[HSE] Zn₃Cr₃O₈ (space group No. 166): theoretical smallest direct band-gap energy Eg,dir = 0.44 eV, mass per unit volume = 5.49 g/cm^3, energy relative to competing phases = 73 meV per atom
[HSE] Ge₃As₂Se₆ (space group No. 166): theoretical smallest direct band-gap energy Eg,dir = 0.59 eV
[HSE] ZnPtTeO₆ (space group No. 163): theoretical smallest direct band-gap energy Eg,dir = 3.80 eV
[rev-vdW-DF2] GeAs₄Te₇ (space group No. 164): theoretical smallest direct band-gap energy Eg,dir = 0.22 eV
[HSE] Ag₂InAlTe₄ (space group No. 82): theoretical smallest direct band-gap energy Eg,dir = 1.51 eV, theoretical band gap including spin-orbit coupling = 1.29 eV
[HSE] Cu3PS4 (space group I-42m): theoretical smallest direct band-gap energy Eg,dir = 2.46 eV, mass per unit volume = 4.13 g/cm^3, energy relative to competing phases = 8 meV per atom
[HSE] NdBO3 (space group P-1) (remark: 4f levels left out): theoretical smallest direct band-gap energy Eg,dir = 6.97 eV
[HSE] beta-tripotassium hexafluoroaluminate: theoretical smallest direct band-gap energy Eg,dir = 8.92 eV
[HSE] RbInTe₂ (space group No. 140): theoretical smallest direct band-gap energy Eg,dir = 2.17 eV, theoretical band gap including spin-orbit coupling = 1.58 eV
[r2SCAN+rVV10] CdIn₄As₄Se (space group No. 160): theoretical smallest direct band-gap energy Eg,dir = 0.14 eV
[HSE] BaBi₆V₄O₂₀ (space group No. 2): theoretical smallest direct band-gap energy Eg,dir = 4.37 eV, mass per unit volume = 6.50 g/cm^3, energy relative to competing phases = -16 meV per atom
[HSE] Ag₄Hg₃Sn₂Se₉ (space group No. 1): theoretical smallest direct band-gap energy Eg,dir = 1.00 eV
[HSE] TlCu(CO₃)(OH) (space group No. 176): theoretical smallest direct band-gap energy Eg,dir = 4.28 eV
[HSE] monticellite (calcium magnesium orthosilicate) (space group No. 62): theoretical smallest direct band-gap energy Eg,dir = 6.53 eV
[HSE] Ni₂GaO₄ (space group No. 74): theoretical smallest direct band-gap energy Eg,dir = 0.93 eV, mass per unit volume = 6.07 g/cm^3, energy relative to competing phases = 47 meV per atom
[HSE] RbLiHgS₂ (space group No. 119): theoretical smallest direct band-gap energy Eg,dir = 2.05 eV